DFT results

When a Zn atom (bonded to 5 O; to 4 O without the defect; 3.13 Å from the defect) at an O vacancy (charge 0; the missing O was bonded to 2 Ga and 1 Zn; nearest metals Ga at 1.3 Å, Ga at 1.5 Å, Zn at 3.1 Å, Ga at 3.9 Å and In at 3.9 Å) in low-density amorphous structure of InGaZnO4 at 5.24 grams per cubic centimetre is calculated with LAK on r2SCAN geometries (remark: such values missed their lab check; a learned potential made the glass), the zinc-67 quadrupolar coupling C_Q is -25.3 MHz.

When a Zn atom (neighbours O at 1.98, 1.99, 2.17 and 2.20 Å; H at 1.67 Å; nearest metal Zn at 2.92 Å; 1.67 Å from the defect) at interstitial H (charge -1; as H on metal; nearest metals Zn at 1.7 Å, Zn at 2.0 Å, In at 2.0 Å, In at 2.8 Å and Zn at 3.3 Å) in amorphous indium zinc oxide with an atomic In:Zn ratio of 1:2 is calculated with DFT (r2SCAN) (remark: such values missed their lab check; a learned potential made the glass; it may ionize in a larger cell; usually not the lowest form at this charge), the zinc-67 quadrupolar coupling C_Q is -19.3 MHz and the quadrupolar asymmetry parameter η_Q is 0.74.

When a Zn atom (neighbours O at 1.92, 1.94, 1.96 and 2.10 Å; nearest metal Zn at 3.05 Å; 1.87 Å from the defect) at an O vacancy (charge +2; the missing O was bonded to 1 In, 1 Ga and 2 Zn; nearest metals Zn at 1.9 Å, Zn at 2.2 Å, Ga at 2.4 Å, In at 2.6 Å and Zn at 3.1 Å) in amorphous In-Ga-Zn oxide (In:Ga:Zn = 5:1:6) is calculated with HSE06 on r2SCAN geometries (remark: such values missed their lab check; a learned potential made the glass; the sign means little, as η is near 1), the zinc-67 quadrupolar coupling C_Q is -17.4 MHz and the quadrupolar asymmetry parameter η_Q is 0.96.

We ran DFT (r2SCAN) on a Zn atom (with a share of the trapped electrons; neighbours O at 2.02, 2.03 and 2.16 Å; nearest metal Zn at 2.34 Å; 2.7 Å from the defect) at interstitial H (charge -1; as a hydroxyl; nearest metals Zn at 2.4 Å, Zn at 2.4 Å, Zn at 2.4 Å, Zn at 2.7 Å and Ga at 2.9 Å) in amorphous gallium zinc oxide with an atomic Ga:Zn ratio of 1:2 (remark: such values missed their lab check; a learned potential made the glass; it may ionize in a larger cell; metals trap two of the electrons, and in HSE06 such forms are almost never as stable as charge +1; includes a lasting rearrangement of the glass) and found that its zinc-67 quadrupolar coupling C_Q is -20.6 MHz and its quadrupolar asymmetry parameter η_Q is 0.70.